{"compound": "IrAl2", "space_group": "I4/mmm", "method": "LDA", "D(E) averaged from about 0.2 eV below to about 0.2 eV above EF [states/eV per atom]": 0.326, "average vF [10⁵ m/s]": 5.508}